{"compound": "Cu", "space_group": "Fm-3m", "system": "adsorbed atomic F on the (111) surface, unreconstructed, with the A step (close-packed, with a square microfacet), on the vicinal (557) surface with terraces 12.4 Å wide, one F per 7.6 Å of step, with F at the step, bonded to 1 Cu of the step's edge", "method": "PBEsol", "height above the unrelaxed step edge [Å]": 1.51, "offset from the unrelaxed step edge towards the lower terrace [Å]": 0.82, "shortest F-Cu distance [Å]": 1.80}
{"compound": "Ru", "space_group": "P63/mmc", "system": "tin impurity atom on the (0001) facet, (01-19) vicinal, no reconstruction, average terrace width 10.5 Å, alternating A/B steps, first-layer Sn_Ru at the base of step B (close-packed, triangular microfacet), 1 Sn/8.1 Å of step", "method": "PBEsol", "height above the unrelaxed step edge [Å]": -1.88, "offset from the unrelaxed step edge towards the lower terrace [Å]": 0.95, "shortest Sn-Ru distance [Å]": 2.66}